With DFT-r2SCAN, we obtain for hexagonal Ta₅Si₃ a density of states within about 0.4 eV of the Fermi level of 0.566 states/eV per atom.
Calculations on WMoPt₃Al₇ (No. 149) (-3% biaxial strain in the (11-20) plane) with DFT-PBE yield a density of states within about 0.4 eV of the Fermi level of 0.436 states/eV per atom, an energy relative to the unstrained cell of 23.52 meV/atom and a mean in-plane stress, positive in tension of -8.312 GPa.
With TPSS, we obtain for ω-WB₂ a density of states within about 0.4 eV of the Fermi level of 0.276 states/eV per atom.
Calculations on Ti₃W₃Al₂C₄ (No. 164) with rev-vdW-DF2 yield a density of states within about 0.4 eV of the Fermi level of 0.351 states/eV per atom.